compound  system  functional  remark  thermochemical threshold at 0 K [eV]
electron-induced dipolar dissociation of gaseous WSF₂ into S⁻ and WF₂⁺  -  B2GP-PLYP-D3(BJ)//ωB97X-D3(BJ)  not checked against measurements  12.05
gas-phase dissociative electron attachment e⁻ + AlCl(NHtBu) → AlCl⁻ + NHtBu  -  PBE0-D3(BJ)//ωB97X-D3(BJ)  not checked against measurements  2.00
dissociative ionization of gaseous CrOCl into CrO + Cl⁺ + 2 e⁻ by electron impact  -  B2GP-PLYP-D3(BJ)//ωB97X-D3(BJ)  not checked against measurements; spin-contaminated  17.32
gas-phase dissociative ionization e⁻ + SiMe3(StBu) → SiMe2(StBu) + CH3⁺ + 2 e⁻  -  r²SCAN-D4//ωB97X-D3(BJ)  not checked against measurements  13.62
gas-phase dissociative attachment (e + RuI(CO)₂ → CO + RuI(CO)⁻)  -  PBE0-D3(BJ)//ωB97X-D3(BJ)  not checked against measurements  -0.33
gas-phase dissociative electron attachment e⁻ + Hf(NHMe)(OMe)3 → Hf(OMe)3 + NHMe⁻  -  r²SCAN-D4//ωB97X-D3(BJ)  not checked against measurements  3.66
gas-phase dissociative electron attachment e⁻ + TiCp(OMe)2 → Ti(OMe)2⁻ + Cp  -  r²SCAN-D4//ωB97X-D3(BJ)  not checked against measurements  3.65
gas-phase dissociative ionization e⁻ + NsBu2 → CH3CH2CHNCH(CH3)CH2CH3 + CH3⁺ + 2 e⁻  parent molecule: di-sec-butylaminyl radical  ωB97M-V//ωB97X-D3(BJ)  not checked against measurements  10.56
gas-phase DEA reaction NbOCl₃ + e⁻ → NbCl₃⁻ + O  -  PBE0-D3(BJ)//ωB97X-D3(BJ)  not checked against measurements  5.18
gas-phase dissociative ionization e⁻ + Rh(iPr-amd) → Rh⁺ + iPr-amd + 2 e⁻  iPr-amd: N,N'-diisopropylacetamidinato  PBE0-D3(BJ)//ωB97X-D3(BJ)  not checked against measurements; a ground state's spin is unsure; an atom's spin-orbit lowering may be too small  10.42
gas-phase ion-pair dissociation e⁻ + CF₃CN → CF₃C⁻ + N⁺ + e⁻  parent molecule: trifluoroacetonitrile  ωB97M-V//ωB97X-D3(BJ)  not checked against measurements  21.20
gas-phase DEA reaction CoOF₂ + e⁻ → CoOF⁻ + F  -  B2GP-PLYP-D3(BJ)//ωB97X-D3(BJ)  not checked against measurements  0.74